Computed values

With vdW-DF-cx, we obtain for Ga3Al3N5P in P1 (remark: doubtful: it includes the strain energy of another functional's geometry) an energy relative to the composition-weighted average of Al6N5P and Ga6N5P in their R3 forms of -3.582 meV/atom.